{"formula": "ZnSiN2", "sg": "I-42d", "case": "+3% biaxial strain in the (110) plane", "xc": "mBEEF", "volume [Å³/atom]": 10.7}
{"formula": "cubic GeSi7C8", "sg": "F-43m", "xc": "r2SCAN", "density [g/cm³]": 3.604, "mean distance to the nearest neighbour [Å]": 1.889, "lattice constant a [Å]": 8.764, "mean distance from the Ge site to its 4 nearest neighbours [Å]": 1.950}